- AlN (aluminum nitride), B-S pair (B_Al–S_N), charge 0, spin 1/2, about Cs symmetry, nucleus: Al with 4 N at 1.87 to 1.93 Å, 3.09 Å from the atom with the most spin, mean of 2 alike: DFT-HSE06 (remark: this charge is never the stable one; the isotropic part lacks core polarization) isotropic hyperfine parameter a for ²⁷Al 16.3 MHz, axial part b of the aluminum-27 hyperfine interaction (A∥ = A_iso + 2b) 1.25 MHz
- corundum (alumina), substitutional Re impurity at the Al site, charge +2, spin 1, about C1 symmetry, nucleus: Al with 6 O at 1.84 to 1.96 Å, 3.33 Å from the atom with the most spin, the higher in axial coupling's size of 2 such: DFT-HSE06 (remark: the isotropic part lacks core polarization) isotropic hyperfine parameter a for ²⁷Al 8.89 MHz, axial part b of the aluminum-27 hyperfine interaction (A∥ = A_iso + 2b) 1.11 MHz
- HfO₂ (hafnium oxide) in Pca2₁, No. 29, Al-H pair (Al_Hf–Hᵢ), charge +1, spin 1/2, about C1 symmetry, nucleus: Al with 5 O at 1.85 to 1.97 Å and 1 H at 2.12 Å, part of the defect, 2.47 Å from the atom with the most spin: DFT-HSE06 (remark: a lower, rearranged state exists; the electron may be partly the host's own; the isotropic part lacks core polarization) isotropic hyperfine parameter a for ²⁷Al -8.37 MHz, axial part b of the aluminum-27 hyperfine interaction (A∥ = A_iso + 2b) 0.80 MHz